Q: What does LDA+U give for LiAgFeNbO5 (C2)?
A: The spin-spiral twist rate from the generalised Bloch theorem is 264 ° per nm.

Q: What does LDA+U give for lithium manganese oxide (Li₁₂MnO₇) (Pnma)?
A: The spin-spiral twist rate from the generalised Bloch theorem is 427 ° per nm.

Task: estimate the LDA+U result for molybdenum oxide (Mo₈O₂₁) (R3̄m).
Answer: spin-spiral twist rate from the generalised Bloch theorem 215 ° per nm